Simulation summary

| formula | space group | system | measured | theory | remark | result |
|---|---|---|---|---|---|---|
| HfTa | Cmmm | - | - | LAK | - | calculated band gap Eg 0.00 eV |
| C₄TaTi₂V | C2/m | - | - | DFT (PBEsol) | - | mean atomic volume 9.9 Å3/atom |
| Al₄GaIn₂P₇ | Imm2 | - | - | MACE-MPA-0 (machine-learned potential) | without LO-TO splitting | maximum zone-center phonon frequency (no LO-TO splitting) 430 cm⁻¹ |
| Co₄FeNi₃ | P3m1 | sheared by +5.4% between the [112̄0] and [11̄00] axes | - | MEAM (force field) | - | strain energy Es 9.622 meV/atom; shearing stress (τ) 4.753 GPa |
| B3 BeSe | - | - | smallest direct gap = 5.5 eV (zincblende, direct gap at zone centre) | HSE06@PBE | - | calculated minimum direct energy gap 5.250 eV |
| α-AsGaO₄ | - | - | - | PBE0@PBE | - | calculated minimum direct energy gap 5.683 eV |
| AlAsIn₇P₇ | Pm | - | - | PBE+D3 | - | ΔEf -0.30 eV atom⁻¹ |
| Al₂O₃ | Fdd2 | - | Al2O3 (trigonal, R-3c): bulk modulus = 251 GPa (polycrystal, 293 K) | DFT (PBE) | - | incompressibility 192 GPa |
| Sr3Ni2O5 | Immm | -2.4% biaxial strain in the (100) plane | - | vdW-DF2 | - | mean atomic volume 14.4 Å3/atom |
| Si₂Sn | Fm3̄m | - | - | GFN1-xTB (tight binding) | - | mean atomic volume 21.8 Å3/atom |
| ordered In₀.₅Al₀.₅Sb | P3m1 | with the lattice vectors of GaAlSb₂ | - | DFT (PBEsol) | - | lowest optical-branch frequency at the BZ center (negative for an imaginary mode) 13.58 cm⁻¹ |
| CrO₅Sr₂V | Ima2 | - | - | r2SCAN meta-GGA | - | calculated gap between occupied and unoccupied bands at the sampled k-points (may overestimate the band gap, reported as 0 below 0.1 eV) 0.00 eV |
| ordered Mg₀.₅Zn₀.₅O | C2/m | with the lattice vectors of MgMnO₂ | Mg0.5Zn0.5O (alloy): band gap = 4.5 eV (film) | DFT (PBEsol) | - | calculated band gap Eg 2.20 eV |
| GaAlN2 | R3m | +2.25% shear strain between [11-20] and [1-100] | - | DFT (PBEsol) | - | mean nearest-neighbour distance 1.902 Å; shortest N nearest-neighbour distance 1.888 Å; d_max from N to its first coordination shell 1.956 Å |
| AlGa₂P₂Sb | Imm2 | biaxially strained by -2.25% in the (001) plane | - | DFT (PBE) | - | calculated band gap Eg 0.71 eV |
| GeNiRuSi | P4mm | - | - | DFT (PBEsol) | - | density 8.740 g/cm³; mean nearest-neighbour distance 2.478 Å; unit-cell parameter a 2.933 Å; unit-cell edge length c 5.754 Å; average distance from the Ni site to its 13 nearest neighbors 2.640 Å |